Computed values

CsScCdS<sub>3</sub> (Cmcm)
functional: r²SCAN
density: 3.958 g/cm³
mean distance to the nearest neighbour: 2.679 Å
lattice constant a: 3.975 Å
lattice constant b: 15.62 Å
lattice constant c: 10.44 Å
mean distance from Sc to its 6 nearest neighbours: 2.688 Å

WPd<sub>4</sub> (I4/m)
functional: r²SCAN
density: 13.61 g/cm³
mean distance to the nearest neighbour: 2.718 Å
lattice constant a: 6.224 Å
lattice constant c: 3.838 Å
mean distance from W to its 12 nearest neighbours: 2.747 Å